WCu₃ (space group Pm3̄m), on the lattice of WRu3 / HSE03 / lowest q = 0 optical phonon frequency ν_opt (minus sign if imaginary): 115.2 cm-1